Calculated properties

bare Si0.5Ge0.5(100), with buckled dimers (p(2×2)), I atom (bonded to Si) of intact adsorbed SiH2I2, coverage 0.82 per nm² / HSE06 ΔSCF on r2SCAN+rVV10 geometries (remark: its lab check passed, but had no case like this; one random arrangement of the alloy; at best metastable, as a reacted form is lower; less sure, as electrons probably drifted into a level that the hole pulls down) / I 3d5/2 binding energy (referenced to the vacuum level of the adsorbate-free surface, calibrated to one measured line): 625.70 eV